Calculated properties

We ran hybrid DFT (HSE06) on a fluorine-for-oxygen substitution complexed with a titanium-for-hafnium substitution in HfZrO4 [No. 7] (polar orthorhombic phase, Hf and Zr in alternate (001) planes, charge -1, spin 1, on the O site with 2 Hf and 1 Zr at a mean 2.11 Å, about C1 symmetry, nucleus: Zr with 7 O at 2.05 to 2.26 Å, 3.89 Å from the atom with the most spin) (remark: hardly checked against measurements for such a metal; the isotropic part lacks core polarization) and found that its axial ⁹¹Zr hyperfine coupling b (A∥ = a + 2b) is -0.24 MHz.
When a scandium-for-zirconium substitution complexed with hydrogen in an interstitial position in monoclinic ZrO2 [No. 14] (charge -1, spin 1/2, about C1 symmetry, nucleus: Zr with 7 O at 2.04 to 2.29 Å, 3.39 Å from the atom with the most spin) is calculated with hybrid DFT (HSE06) (remark: hardly checked against measurements for such a metal; this charge is never the stable one; the orbital term is left out, and may be large; the isotropic part lacks core polarization), the axial ⁹¹Zr hyperfine coupling b (A∥ = a + 2b) is -1.54 MHz.